We ran r2SCAN on the (01-12) facet of Mn3C2 (R-3c, no. 167) (top layer Mn, then C) and found that its Δz of surface Mn (positive away from the slab center) is -0.06 Å.
When the (001) facet of LaBi2O4I (P4/mmm, no. 123) (top layer a half-occupied layer of I, then Bi) is calculated with r2SCAN, the Δz of surface I (positive away from the slab center) is -0.18 Å.
We ran r2SCAN on the (010) facet of diopside-type CaMgGe2O6 (top layer 2 O, then Ca) and found that its Δz of surface O (positive away from the slab center) is -0.01 Å.
When the (11-1) facet of PdSO4 (C2/c, no. 15) (top layer O, then SO) is calculated with r2SCAN, the Δz of surface O (positive away from the slab center) is -0.64 Å.